Computed values

Crystal, Symmetry, Case, Functional, Remark, Result
fcc Li, -, "(001) face, slab thickness = 10.8 Å", SCAN, -, density of states within about 0.2 eV of the Fermi level 0.465 states/eV per atom
Li2TaNbO6, Amm2, -, DFT (PBEsol), doubtful, mean electron mass 2.51 m_e
tetragonal AgO4I, I-42m, "(110) face, slab thickness = 14.7 Å", DFT (PBE), -, mean distance to the nearest neighbour 1.899 Å; distance between the film's outermost nuclei 13.51 Å; shortest distance between two atoms 1.803 Å
ScGeSbTe4, -, sheet, vdW-DF, doubtful, ionization energy 4.8 eV
tetragonal lead tin selenide (PbSn4Se5), I4/mmm, -, hybrid DFT (HSE06), -, calculated widest gap near the Fermi level 0.230 eV; calculated gap between filled and empty levels 0.230 eV
rhombohedral FePd intermetallic, R-3m, -, MEAM (force field), without LO-TO splitting, top optical phonon 172 cm-1
cubic ruthenium phosphide (Ru2P), Fm-3m, "(111) face, slab thickness = 6.3 Å", DFT (r2SCAN), -, mean distance to the nearest neighbour 2.365 Å; distance between the film's outermost nuclei 4.625 Å; shortest distance between two atoms 2.363 Å
hexagonal indium sulfide (InS), P6_3/mmc, "two-dimensional structure, 2 ML", r2SCAN+D3(BJ), -, cleavage energy 0.3 J/m2
PbSe, Cmcm, "sheet, 1 layer", rev-vdW-DF2, -, ionization energy 4.6 eV
cubic Mn3Co intermetallic, Pm-3m, -, DFT (PBEsol), doubtful, longitudinal speed of sound in a polycrystal 7.555 km/s; transverse speed of sound in a polycrystal 4.157 km/s; elastic Debye temperature 636.5 K
beta-Ge3N4, P6_3/m, "(0001) face, slab thickness = 4.7 Å", DFT (PBEsol), doubtful: it includes the strain energy of another functional's geometry, surface energy 2.2 J/m2
tetragonal cadmium chloride (CdCl2), P-4m2, "two-dimensional structure, 2 ML", PBE+D3, -, electron affinity 4.5 eV
orthorhombic sodium lithium gallium arsenide (Na2LiGaAs2), Cmce, "(110) face, slab thickness = 9.2 Å", HSE06@PBE, -, electron affinity 3.1 eV
tetragonal calcium nitride (CaN2), I4/mmm, "neutral Ca vacancy defect, 24-atom cell, N-rich growth conditions", r2SCAN+D3(BJ), doubtful: it includes the strain energy of another functional's geometry, defect formation energy 1.0 eV
hexagonal Na3P, P6_3/mmc, "(0001) face, slab thickness = 13.3 Å", PBE+D3(BJ), doubtful: it includes the strain energy of another functional's geometry, surface energy 0.5 J/m2
orthorhombic Ru2PtNi intermetallic, Pmmm, "(110) face, slab thickness = 4.3 Å", optB86b-vdW, -, density of states within about 0.2 eV of the Fermi level 1.619 states/eV per atom